Simulation summary

Crystal  Symmetry  Method  Enthalpy of formation [eV per atom]
WMoSi4  I41/amd  PBEsol  -0.5